Simulation summary

[r2SCAN] Zn-doped Σ3 (111)[1-10] symmetric tilt grain boundary in bcc Mo, most favorable segregation site, 1 solute per 0.69 nm²: smallest Zn-Mo spacing around the Zn solute = 2.46 Å, Bader charge of solute Zn = -0.47 e, Voronoi cell volume of the Zn solute = 15.1 Å^3